DFT results

Calculations on Cs2 Pd1 Te2 (Immm) with GGA-PBEsol yield a theoretical band gap of 0.7 eV. With mTASK, we obtain for the Fe3 Pd1 Pt2 (001) surface (P2/m) (13.0 Å film) a theoretical band gap of 0.0 eV. With HISS, we obtain for the Ag1 Ba1 Cu1 Sb2 (100) surface (P4/nmm) (7.1 Å film) a theoretical band gap of 0.0 eV. Calculations on the Bi4 Rh1 (110) surface (P4/nbm) (13.3 Å film) with HSE06 yield a theoretical band gap of 0.0 eV. Experiment gives bulk Bi4 Rh1 (hexagonal) a band gap of 0 eV (a metal, no gap). With HSE06, we obtain for the Ba2 Mn1 O6 Po1 (110) surface (Fm-3m) (5.8 Å film) (remark: not the ground state) a theoretical band gap of 3.0 eV. Calculations on the Fe2 Ru2 V3 (0001) surface (R-3m) (5.9 Å film) with GGA-PBEsol (remark: doubtful) yield a theoretical band gap of 0.0 eV. Calculations on TaNbGe4 (C2/m) with HSE06 yield a theoretical band gap of 0.0 eV. Calculations on the (001) surface of Rh5NiIn6 (P2/m) (20.5 Å film) with HSEsol yield a theoretical band gap of 0.0 eV.